DFT results

Task: estimate the r2SCAN result for TaAu₅ (space group P4/mmm, No. 123).
Answer: Drude plasma frequency 6.00 eV, Fermi velocity vF (rms) 7.25 ×10⁵ m/s, ρ0 × λ 11.0 ×10⁻¹⁶ Ω m², minimum plasma energy ħω_p 4.98 eV, maximum Drude plasma frequency 6.45 eV and resistivity–mean free path product along the best axis 9.39 ×10⁻¹⁶ Ω m²

Task: estimate the r2SCAN+U result for CaCu3Co4O12 (space group Im-3).
Answer: Drude plasma frequency 1.36 eV, Fermi velocity vF (rms) 1.26 ×10⁵ m/s, ρ0 × λ 35.5 ×10⁻¹⁶ Ω m² and current spin polarization -37 %

Task: estimate the r2SCAN result for Zr4MnN2 (space group Cmcm).
Answer: Drude plasma frequency 2.39 eV, Fermi velocity vF (rms) 2.84 ×10⁵ m/s, ρ0 × λ 25.5 ×10⁻¹⁶ Ω m², minimum plasma energy ħω_p 1.46 eV, maximum Drude plasma frequency 3.39 eV and resistivity–mean free path product along the best axis 13.6 ×10⁻¹⁶ Ω m²

Q: What does r2SCAN give for AgGa₃Al (space group P6₃mc, No. 186)?
A: The Drude plasma frequency is 9.05 eV, the Fermi velocity vF (rms) is 12.5 ×10⁵ m/s, the ρ0 × λ is 8.12 ×10⁻¹⁶ Ω m², the minimum plasma energy ħω_p is 8.70 eV, the maximum Drude plasma frequency is 9.72 eV and the resistivity–mean free path product along the best axis is 7.52 ×10⁻¹⁶ Ω m².

Q: What does r2SCAN give for WRh₄Ir₂ (space group C2/m, No. 12)?
A: The Drude plasma frequency is 4.97 eV, the Fermi velocity vF (rms) is 3.88 ×10⁵ m/s, the ρ0 × λ is 8.61 ×10⁻¹⁶ Ω m², the minimum plasma energy ħω_p is 4.58 eV, the maximum Drude plasma frequency is 5.66 eV and the resistivity–mean free path product along the best axis is 6.70 ×10⁻¹⁶ Ω m².

Task: estimate the r2SCAN result for La12RhIr6 (space group R-3).
Answer: Drude plasma frequency 1.86 eV, Fermi velocity vF (rms) 2.50 ×10⁵ m/s, ρ0 × λ 37.9 ×10⁻¹⁶ Ω m², minimum plasma energy ħω_p 1.82 eV, maximum Drude plasma frequency 1.94 eV and resistivity–mean free path product along the best axis 34.5 ×10⁻¹⁶ Ω m²

Q: What does r2SCAN give for ScRh3 (space group Pm-3m)?
A: The Drude plasma frequency is 5.92 eV, the Fermi velocity vF (rms) is 4.71 ×10⁵ m/s and the ρ0 × λ is 7.49 ×10⁻¹⁶ Ω m².

Q: What does r2SCAN give for LaRh₃Ge₂ (space group Imma, No. 74)?
A: The Drude plasma frequency is 2.46 eV, the Fermi velocity vF (rms) is 5.29 ×10⁵ m/s, the ρ0 × λ is 45.1 ×10⁻¹⁶ Ω m², the minimum plasma energy ħω_p is 1.80 eV, the maximum Drude plasma frequency is 3.16 eV and the resistivity–mean free path product along the best axis is 31.8 ×10⁻¹⁶ Ω m².

Q: What does r2SCAN give for SrGaSi (space group P-6m2)?
A: The Drude plasma frequency is 4.14 eV, the Fermi velocity vF (rms) is 6.96 ×10⁵ m/s, the ρ0 × λ is 20.4 ×10⁻¹⁶ Ω m², the minimum plasma energy ħω_p is 3.03 eV, the maximum Drude plasma frequency is 4.60 eV and the resistivity–mean free path product along the best axis is 16.8 ×10⁻¹⁶ Ω m².

Q: What does r2SCAN give for SrZn2GaAl (space group Imm2)?
A: The Drude plasma frequency is 5.68 eV, the Fermi velocity vF (rms) is 9.05 ×10⁵ m/s, the ρ0 × λ is 14.0 ×10⁻¹⁶ Ω m², the minimum plasma energy ħω_p is 5.60 eV, the maximum Drude plasma frequency is 5.83 eV and the resistivity–mean free path product along the best axis is 13.8 ×10⁻¹⁶ Ω m².

Task: estimate the r2SCAN result for PdZn₃ (space group I4/mmm, No. 139).
Answer: Drude plasma frequency 7.15 eV, Fermi velocity vF (rms) 11.5 ×10⁵ m/s, ρ0 × λ 11.3 ×10⁻¹⁶ Ω m², minimum plasma energy ħω_p 5.47 eV, maximum Drude plasma frequency 7.86 eV and resistivity–mean free path product along the best axis 9.59 ×10⁻¹⁶ Ω m²

Q: What does r2SCAN give for Co₂VGe (space group Fm-3m, No. 225)?
A: The Drude plasma frequency is 3.22 eV, the Fermi velocity vF (rms) is 2.53 ×10⁵ m/s, the ρ0 × λ is 12.8 ×10⁻¹⁶ Ω m² and the current spin polarization is 100 %.

Task: estimate the r2SCAN result for Y2MgAu3Al4 (space group P-4m2).
Answer: Drude plasma frequency 5.08 eV, Fermi velocity vF (rms) 6.80 ×10⁵ m/s, ρ0 × λ 13.7 ×10⁻¹⁶ Ω m², minimum plasma energy ħω_p 4.14 eV, maximum Drude plasma frequency 5.49 eV and resistivity–mean free path product along the best axis 11.8 ×10⁻¹⁶ Ω m²

Q: What does r2SCAN give for Ca₄MgAu (space group F-43m, No. 216)?
A: The Drude plasma frequency is 2.53 eV, the Fermi velocity vF (rms) is 2.95 ×10⁵ m/s and the ρ0 × λ is 24.1 ×10⁻¹⁶ Ω m².

Task: estimate the r2SCAN result for SrRh₆GeAs₃ (space group P-6m2, No. 187).
Answer: Drude plasma frequency 3.05 eV, Fermi velocity vF (rms) 3.52 ×10⁵ m/s, ρ0 × λ 20.0 ×10⁻¹⁶ Ω m², minimum plasma energy ħω_p 2.95 eV, maximum Drude plasma frequency 3.11 eV and resistivity–mean free path product along the best axis 19.4 ×10⁻¹⁶ Ω m²

Task: estimate the r2SCAN result for Zr₂Ni₉Sb (space group P4/mmm, No. 123).
Answer: Drude plasma frequency 1.94 eV, Fermi velocity vF (rms) 2.25 ×10⁵ m/s, ρ0 × λ 31.4 ×10⁻¹⁶ Ω m², minimum plasma energy ħω_p 1.33 eV, maximum Drude plasma frequency 2.18 eV and resistivity–mean free path product along the best axis 25.3 ×10⁻¹⁶ Ω m²

Q: What does r2SCAN give for Ti₂NbFe₅B₂ (space group P4/mbm, No. 127)?
A: The Drude plasma frequency is 1.95 eV, the Fermi velocity vF (rms) is 1.98 ×10⁵ m/s, the ρ0 × λ is 27.4 ×10⁻¹⁶ Ω m², the minimum plasma energy ħω_p is 1.76 eV, the maximum Drude plasma frequency is 2.29 eV and the resistivity–mean free path product along the best axis is 19.2 ×10⁻¹⁶ Ω m².

Task: estimate the r2SCAN result for Ba2Pt6SiSb (space group C2/m).
Answer: Drude plasma frequency 3.26 eV, Fermi velocity vF (rms) 5.10 ×10⁵ m/s, ρ0 × λ 25.4 ×10⁻¹⁶ Ω m², minimum plasma energy ħω_p 2.51 eV, maximum Drude plasma frequency 3.63 eV and resistivity–mean free path product along the best axis 20.8 ×10⁻¹⁶ Ω m²

Q: What does r2SCAN give for Ca3Pt4Zn7 (space group C2/m)?
A: The Drude plasma frequency is 3.94 eV, the Fermi velocity vF (rms) is 5.27 ×10⁵ m/s, the ρ0 × λ is 18.3 ×10⁻¹⁶ Ω m², the minimum plasma energy ħω_p is 3.14 eV, the maximum Drude plasma frequency is 4.95 eV and the resistivity–mean free path product along the best axis is 12.4 ×10⁻¹⁶ Ω m².

Q: What does r2SCAN give for TaMo₁₀ (space group C2/m, No. 12)?
A: The Drude plasma frequency is 6.76 eV, the Fermi velocity vF (rms) is 7.67 ×10⁵ m/s, the ρ0 × λ is 8.73 ×10⁻¹⁶ Ω m², the minimum plasma energy ħω_p is 6.49 eV, the maximum Drude plasma frequency is 7.10 eV and the resistivity–mean free path product along the best axis is 8.25 ×10⁻¹⁶ Ω m².

Q: What does r2SCAN give for Y₂TiPt₄Ge₃ (space group P-4m2, No. 115)?
A: The Drude plasma frequency is 2.38 eV, the Fermi velocity vF (rms) is 2.28 ×10⁵ m/s, the ρ0 × λ is 23.0 ×10⁻¹⁶ Ω m², the minimum plasma energy ħω_p is 2.23 eV, the maximum Drude plasma frequency is 2.45 eV and the resistivity–mean free path product along the best axis is 21.5 ×10⁻¹⁶ Ω m².

Task: estimate the r2SCAN result for Y₁₂Co₆Bi (space group Im-3, No. 204).
Answer: Drude plasma frequency 1.10 eV, Fermi velocity vF (rms) 1.54 ×10⁵ m/s, ρ0 × λ 70.3 ×10⁻¹⁶ Ω m² and current spin polarization 90 %

Task: estimate the r2SCAN result for NiCuSn2 (space group P21/m).
Answer: Drude plasma frequency 6.04 eV, Fermi velocity vF (rms) 8.26 ×10⁵ m/s, ρ0 × λ 11.6 ×10⁻¹⁶ Ω m², minimum plasma energy ħω_p 5.04 eV, maximum Drude plasma frequency 6.56 eV and resistivity–mean free path product along the best axis 10.1 ×10⁻¹⁶ Ω m²

Q: What does r2SCAN give for Mg₁₁In₉Ga₄ (space group Cmmm, No. 65)?
A: The Drude plasma frequency is 6.27 eV, the Fermi velocity vF (rms) is 9.96 ×10⁵ m/s, the ρ0 × λ is 13.5 ×10⁻¹⁶ Ω m², the minimum plasma energy ħω_p is 5.45 eV, the maximum Drude plasma frequency is 7.17 eV and the resistivity–mean free path product along the best axis is 10.7 ×10⁻¹⁶ Ω m².